First-principles data

formula & symmetry & system & method & remark & result \\
\hline
MgSnN$_{2}$ & I-42d, No. 122 & N antisite on the Sn site & r2SCAN with HSE06 band edges & - & number of unpaired electrons (q = 0) 1 \\
CdP$_{2}$ & Pna2$_{1}$, No. 33 & (100)-oriented surface, outermost layer Cd, subsurface P, from the bulk band edges & DFT-HSE06 & - & IP 5.01 eV \\
BaLa$_{2}$In$_{2}$O$_{7}$ & P4$_{2}$/mnm, No. 136 & N incorporated on the O sublattice, Wyck. 8h, x/a = 0, y/b = 0.5, z/c = 0.11, allowed chemical potentials that minimize the defect's E$_{f}$ & r2SCAN with HSE06 band edges & further charges may be stable & formation energy ΔE$_{f}$ with the Fermi level at the center of the bandgap 2.52 eV \\
La$_{2}$Cu$_{2}$O$_{2}$TeS & P4mm, No. 99 & Pr incorporated on the La sublattice, 1b site (0.5, 0.5, 0.27), under growth conditions most favorable to the defect & r2SCAN with HSE06 band edges & - & formation energy ΔE$_{f}$ with the Fermi level at the center of the bandgap 0.07 eV \\